First-principles data

| formula | space group | functional | CIE L* | a* coordinate in CIELAB color space | b* coordinate in CIELAB colour space | metric chroma C*_ab |
|---|---|---|---|---|---|---|
| Au2 Ga1 In1 | P21/m | DFT-r2SCAN | 92 | 0.00 | 1 | 1 |